First-principles data

EAM (force field) gives L12 Pd3Au (Pm-3m) (-2% biaxial strain in the (110) plane) a V/N of 15.1 Å³ per atom.